1. monoclinic BaCuAgVS₄ in C2, #5: PET-OMat-S (machine-learned potential) (remark: doubtful: the cell and its end members may not have kept one structure) energy of mixing from BaAg2VS4 and BaCu2VS4 in the I222 structure -0.173 meV/atom